Calculated properties

| compound | space group | case | theory | result | lab value |
|---|---|---|---|---|---|
| Cu₅MgO₆ | Cm | - | GGA-PBE | density 5.171 g/cm³; mean distance to the nearest neighbour 1.947 Å; lattice constant a 16.41 Å; lattice constant b 3.256 Å; lattice constant c 5.268 Å; β of the conventional cell 91.93 ° | - |
| Gd2SeTe | R-3m | - | GGA-PBEsol | density 8.203 g/cm³; mean distance to the nearest neighbour 2.925 Å; lattice constant a 4.183 Å; lattice constant c 20.89 Å; mean distance from the Te site to its 6 nearest neighbours 3.092 Å | - |
| ordered Cd₀.₅Mg₂.₅Sb₂ | P4̄2m | - | GGA-PBEsol | density 4.124 g/cm³; mean distance to the nearest neighbour 2.857 Å; lattice constant a 6.598 Å; lattice constant c 6.669 Å; mean distance from the Mg site to its first shell of neighbours 2.992 Å | - |
| ReTaS₂Te₂ | P3m1 | - | r²SCAN+D3(BJ) | density 8.611 g/cm³; mean distance to the nearest neighbour 2.535 Å; lattice constant a 3.459 Å; lattice constant c 12.78 Å; mean distance from the Re site to its 6 nearest neighbours 2.547 Å | - |
| TaMo₃S₈ | P6̄m2 | - | PBE+D3(BJ) | density 5.693 g/cm³; mean distance to the nearest neighbour 2.416 Å; lattice constant a 3.188 Å; lattice constant c 24.03 Å; mean distance from the Ta site to its 6 nearest neighbours 2.442 Å | - |
| CrPtO₂ | C2/m | - | GGA-PBEsol | density 10.80 g/cm³; mean distance to the nearest neighbour 1.968 Å; lattice constant a 4.804 Å; lattice constant b 2.915 Å; lattice constant c 6.309 Å; β of the conventional cell 103.8 ° | - |
| Sn7Ge3Pb2 | P3m1 | - | GGA-PBE | density 5.899 g/cm³; mean distance to the nearest neighbour 2.760 Å; lattice constant a 4.582 Å; lattice constant c 22.66 Å; mean distance from the Pb site to its first shell of neighbours 2.865 Å | - |
| cubic perovskite SnPbO₃ | - | - | GGA-PBE | density 8.856 g/cm³; mean distance to the nearest neighbour 2.233 Å; lattice constant a 4.123 Å; mean distance from the Sn site to its 6 nearest neighbours 2.062 Å | SnPbO3 (phase not stated): density = 8.1 g/cm³ |
| L21 AlFe₂Nb | - | -0.75% biaxial strain parallel to (001) | GGA-PBE | density 7.537 g/cm³; mean distance to the nearest neighbour 2.549 Å; shortest distance from Al to its first shell of neighbours 2.549 Å; longest distance from Al to its first shell of neighbours 2.549 Å; strain normal to the (001) plane 0.504 % | - |
| ordered MgTe₀.₂₅Se₀.₇₅ | P4̄3m | - | GGA-PBEsol | density 3.443 g/cm³; mean distance to the nearest neighbour 2.608 Å; lattice constant a 6.062 Å; mean distance from the Mg site to its 4 nearest neighbours 2.626 Å | - |
| Ru₂Ti₂CN | I4̄m2 | - | GGA-PBEsol | density 7.844 g/cm³; mean distance to the nearest neighbour 2.029 Å; lattice constant a 4.168 Å; lattice constant c 7.894 Å; mean distance from the Ru site to its 3 nearest neighbours 2.080 Å | - |
| ZrHf₂CN₂ | I4/mmm | - | GGA-PBEsol | density 11.45 g/cm³; mean distance to the nearest neighbour 2.260 Å; lattice constant a 3.213 Å; lattice constant c 13.71 Å; mean distance from the Zr site to its 6 nearest neighbours 2.295 Å | - |
| hcp Ti | - | - | GGA-PBE | density 4.584 g/cm³; mean distance to the nearest neighbour 2.875 Å; lattice constant a 2.937 Å; lattice constant c 4.643 Å; mean distance from the Ti site to its 12 nearest neighbours 2.906 Å | density = 4.51 g/cm³ (hex), a = 2.95, c = 4.7 Å (hcp (A3)) |
| CuRh | P6̄m2 | - | GGA-PBEsol | density 10.87 g/cm³; mean distance to the nearest neighbour 2.614 Å; lattice constant a 2.625 Å; lattice constant c 4.261 Å; mean distance from the Rh site to its 12 nearest neighbours 2.620 Å | - |
| TlNaSb₂S₄ | C2/m | - | GGA-PBEsol | density 5.218 g/cm³; mean distance to the nearest neighbour 2.698 Å; lattice constant a 13.88 Å; lattice constant b 3.961 Å; lattice constant c 7.051 Å; β of the conventional cell 100.5 ° | - |
| GaMn₃ | Pm3̄m | - | GGA-PBEsol | density 8.371 g/cm³; mean distance to the nearest neighbour 2.543 Å; lattice constant a 3.597 Å; mean distance from the Mn site to its 12 nearest neighbours 2.543 Å | GaMn3 (tetragonal, I4/mmm): density = 7184 kg/m³ (300 K, from X-ray cell) |